DFT results

DFT (LDA) gives InAsO4 (indium arsenate) in I41/amd, No. 141 a theoretical smallest direct gap of 1.989 eV.